formula & space group & case & functional & remark & result \\
\hline
monoclinic SrLaBr$_5$ & P2$_1$/m & - & r2SCAN+rVV10 & - & ε(0) 7.0 \\
orthorhombic LiSn$_2$Se$_3$ & Cmcm & - & r2SCAN+rVV10 & - & net magnetic moment μ 0.00 μB per atom \\
orthorhombic Al$_2$SnSb$_2$ & Pnma & temperature: 300 & PET-MAD, anharmonic (SCPH), static frequency at 300 K, on a structure that the potential relaxed and DFT didn't & - & static SCPH frequency of the lowest zone-center optical mode at 300 K using an MLIP 26 cm^-1 \\
orthorhombic Tl$_2$TiS$_3$ & Cmcm & - & r2SCAN+rVV10 & - & net magnetic moment μ 0.00 μB per atom \\
hexagonal ThTe & P$\bar{6}$m2 & - & r2SCAN+rVV10 & - & degree of current spin polarization (negative when minority-spin dominated) 0.0 % \\
tetragonal LiBeAs & P4/nmm & - & r2SCAN & - & G 38 GPa; Young's modulus 92 GPa \\
monoclinic Ca$_3$SnGe$_2$Te$_6$ & Pm & - & r2SCAN+rVV10 & - & density 5.13 g/cm3; energy relative to competing phases 36 meV/atom; E$_{coh}$ 3.77 eV per atom \\
Li3As & P63/mmc & - & r2SCAN with independent particles and r2SCAN's gap, where absorption reaches 1 per μm & by direct transitions alone, 1.43 eV above the indirect gap & photon energy at α = 1 × 10⁴ cm⁻¹ 2.48 eV \\
YNi5 & P6/mmm & - & r2SCAN & - & square root of the Fermi-surface average of v_F² 3.68 10⁵ m/s; majority-spin plasma frequency squared minus minority-spin plasma frequency squared 1.6 eV² \\
Na8Pd3As & R-3m & - & r2SCAN & - & density 3.39 g/cm3; energy relative to competing phases 58 meV/atom; E$_{coh}$ 2.18 eV per atom; total DOS at the Fermi energy 0.38 per eV per atom \\
antiperovskite Sr$_3$GeO & Pnma & - & HSE06 & - & ΔE$_f$ -1.46 eV per atom \\
triclinic Mg$_2$ZnTeO$_6$ & P$\bar{1}$ & - & r2SCAN & - & density 5.02 g/cm3; energy relative to competing phases 11 meV/atom; E$_{coh}$ 4.46 eV per atom \\
orthorhombic K$_2$NaGaP$_2$ & Ibam & - & r2SCAN+rVV10 & - & calculated minimum direct band gap 1.92 eV \\
hexagonal AuCrO$_2$ & P6$_3$/mmc & - & r2SCAN+U+rVV10 & - & density 9.78 g/cm3 \\
trigonal TlTiTaSe$_4$ & P3m1 & - & r2SCAN & - & ΔE$_f$ -1.00 eV per atom \\
Ca4SiO6 & R-3c & element: Ca & a learned potential, harmonic, on a structure that the potential relaxed and DFT didn't & - & lowest zone-center optical phonon frequency (MLIP, imaginary shown as negative) 123 cm^-1; highest Γ-point phonon frequency without LO-TO splitting (machine-learning potential) 664 cm^-1; lowest cell-doubling zone-boundary phonon frequency (MLIP, imaginary modes shown as negative) 97 cm^-1; wavenumber of the largest imaginary mode from a machine-learned force field (written as negative, 0 if absent) 0 cm^-1; maximum phonon frequency (machine-learning potential) 775 cm^-1; first moment of the normalised phonon DOS from a machine-learned potential 371 cm^-1 \\